Simulation summary

- monoclinic hafnium dioxide, C-Zr pair (C_O–Zr_Hf), defect charge +4, O site with CN = 3, C1 point symmetry: r²SCAN average distance between the defect C atom and 2 neighboring O atoms 1.313 Å, net spin magnetic moment 0 μB
- reaction N2* → 2 N* on Sc/Si-terminated ScSi(010) (axes c < a < b): optB88-vdW//rev-vdW-DF2 (remark: not checked against measurements) reaction energy with each species adsorbed separately -1.02 eV
- Si(110), with one H on each top Si atom, after adsorbing 1.6 HF per nm², reaction HF(g) → HF(surface, split or whole), 1.25 nm² cell: RPBE//r2SCAN+rVV10 (remark: r2SCAN+rVV10 missed its lab check on metals; a rebuilt layer, which a real surface needn't reach) avg. reaction energy, zero to current coverage -0.63 eV, interval-averaged reaction energy (coverage from 0.8/nm² to the current coverage) -0.86 eV
- thermal-mode ALD of Mo3Si, step 1 MoO2Br2, step 2 SiCl4, step 3 H2, on the Si-terminated Mo3Si(110) growth surface, doses: 10 Pa for 2 s then 100 Pa for 10 s then 100 Pa for 10 s, with 5 s purges: a mean-field microkinetic model on optB88-vdW//rev-vdW-DF2 (worse than guessing on published processes) (remark: this model missed its lab check; saturation is unsure, as dense layers rebuild the surface; no growth of Mo3Si, with solid SiO2 favoured; that may be false, as this functional puts deposition too far uphill; not yet steady) net number of Mo atoms deposited per unit area per cycle at 100 °C 0.00 atoms/nm², net number of Si atoms deposited per unit area per cycle at 100 °C 0.00 atoms/nm², net number of Mo atoms deposited per unit area per cycle at 200 °C 0.012 atoms/nm², net number of Si atoms deposited per unit area per cycle at 200 °C 0.0069 atoms/nm²
- an isolated pair of neutral K and V atoms, lowest electronic state found, relative to the separate atoms: scalar-relativistic CCSD(T) (remark: not checked against measurements; less sure, as one determinant describes the pair poorly) potential energy of interaction with the atoms 2 Å apart 1.857 eV, potential energy of interaction with the atoms 2.2 Å apart 0.879 eV, potential energy of interaction with the atoms 2.4 Å apart 0.202 eV, potential energy of interaction with the atoms 2.6 Å apart -0.212 eV
- adsorbed Al(CH3CH(CH2)CH3)2Cl on the Al–Sc-terminated (111) surface of Al3Sc: rev-vdW-DF2 zero-point energy change on adsorption (ΔZPE) -0.02 eV, q_Bader(ads) -0.53 e, ΔΦ (after minus before adsorption) at one adsorbate per 2.03 nm² -0.11 eV, largest harmonic frequency of the adsorbed species 3006 cm^-1
- a-InGaZnO (In:Ga:Zn = 5:1:6), O atom (bonded to 3 In and 1 Zn at 1.99 to 2.20 Å), undefected host, quenched structure no. 3: r2SCAN with semicore states (remark: such values missed their lab check; a learned potential made the glass; the sign means little, as η is near 1) oxygen-17 quadrupolar coupling C_Q 1.75 MHz
- clean Si(001)-2×1, with its top layer of Ge, reaction Si2H6(g) → SiH3* + SiH3* (dissociative adsorption; the two halves go to neighbouring atoms of two dimers in one row) at whichever two nearby dimer atoms give the lowest path (bare Ge and bare Ge), 2.36 nm² cell: RPBE//r2SCAN+rVV10 (remark: not checked against measurements) energy of adsorption before reaction, with negative values for bound states 0.20 eV, ΔE_rxn from the separated reactants to the product -0.83 eV, E(product, best site found) − E(separated reactants) -1.09 eV
- CsCl-type IrAl(110) with 7.9 O atoms per nm², deposited at random and annealed, mean of 2 samples, 101 Å² surface cell: r²SCAN (remark: not checked against measurements; a wider cell would probably scatter more) fraction of reflected electrons with conserved in-plane wavevector 0.79, share of reflected electrons that change band 0.12
- interstitial O in amorphous In-Ga-Zn-O with an In:Ga:Zn atomic ratio of 2:3:1, site forming a peroxide in charge state 0, one O bonded to Ga (1.89 Å) and In (2.37 Å), the other to Ga (1.94 Å) and In (2.20 Å): HSE06 (relaxed in HSE06) (remark: a learned potential made the glass; not checked against measurements, and a related check on crystals missed; one site in one model) (0/1−) level's depth below the conduction band minimum 0.48 eV, (1−/2−) level's depth below the conduction band minimum 1.29 eV, (0/2−) level relative to the valence band maximum 1.68 eV, (0/1−) level relative to the valence band maximum 2.09 eV, (1−/2−) level relative to the valence band maximum 1.28 eV
- CO adspecies on the Si termination of TaSi2(10-12): detailed balance with unit sticking on r2SCAN+rVV10//rev-vdW-DF2 (remark: the same calculation in rev-vdW-DF2 missed its lab check on binding energies) log10 of the thermal desorption rate constant k_des in s⁻¹ at 200 °C 0.5, log10 of the thermal desorption rate constant k_des in s⁻¹ at 300 °C 3.1, log10 of the thermal desorption rate constant k_des in s⁻¹ at 400 °C 4.9
- the aqueous half-reaction [Pt(OH)2(H2O)4]²⁺ + 2 e⁻ ⇌ [Pt(OH)2(H2O)2] + 2 H2O: ωB97M-V/C-PCM//B3LYP-D4 with no outer waters and a literature proton hydration energy (remark: the same calculation in ωB97M-V/SMD missed its lab check) standard reduction potential vs. SHE 1.56 V